Computed values

Crystal, Symmetry, Case, Method, Remark, Result
monoclinic HfO2, -, "substitutional As impurity at the O site, on O bonded to 4 Hf at 2.20 Å on average, magnetization 0 μB per cell at charge +3 and 1 μB per cell at charge +2, not the lowest-energy form at charge +2", HSE, it has rearranged away from the named sites; one charge is never the lowest (negative U); the host also self-traps holes; such values missed their lab check, emission width at 0 K (hole capture at charge +2) 0.56 eV
diamond cubic Si, Fd-3m, "vacancy, spin magnetic moments of 0 and 1 μB in charge states 0 and -1, respectively", DD-r²SCAN, the spin is unsure; a lower electronic state was found; such values missed their lab check, emission width at 0 K (electron capture at charge 0) 0.13 eV; emission width at 0 K (hole capture at charge -1) 0.10 eV
β-N4Si3, -, "substitutional Bi impurity at the Si site, spin-polarized, total moment 1 μB at charge state 0 and 0 μB at charge state -1, not the lowest-energy structure but a metastable one at charge state 0", HISS, it has rearranged away from the named sites; one charge is never the lowest (negative U); such values missed their lab check, emission width at 0 K (electron capture at charge 0) 0.69 eV; emission width at 0 K (hole capture at charge -1) 0.67 eV